Computed values

We ran r2SCAN meta-GGA on NaLi2TaO4 (C2/m, #12) (remark: doubtful: the cell and its end members may not have kept one structure) and found that its alloy formation enthalpy from the C2/m parent compounds Li3TaO4 and Na3TaO4 is 28.59 meV atom⁻¹.